TeMoO6 (P4cc)
functional: RPBE
calculated E_g: 0.0 eV

PtSeTe (P3m1), sheet, 1 layer
functional: r2SCAN+D3(BJ)-ATM
calculated E_g: 1.1 eV